{"compound": "I-precovered Mo(110) (6.2 I per nm²) with adsorbed CO", "system": "supercell area of 1.12 nm²", "method": "optB88-vdW//rev-vdW-DF2", "remark": "the same calculation in rev-vdW-DF2 missed its lab check on clean surfaces", "energy of adsorption (negative = exothermic) [eV]": -1.71, "change in adsorbate binding energy from the clean surface (positive = weakened, negative = strengthened) [eV]": 0.20}
{"compound": "Si3H8/NiSi(111) adsorption system (Ni/Si-terminated, 8.6 CO/nm² preadsorbed)", "system": "supercell area of 1.16 nm²", "method": "r2SCAN+rVV10//rev-vdW-DF2", "remark": "the same calculation in rev-vdW-DF2 missed its lab check on clean surfaces; the surface itself rearranges", "energy of adsorption (negative = exothermic) [eV]": -0.45}